DFT results

| Crystal | Method | Density of states N(E) averaged over approximately EF ± 0.4 eV [states/eV per atom] |
|---|---|---|
| infinite-layer barium cuprate | WC | 0.298 |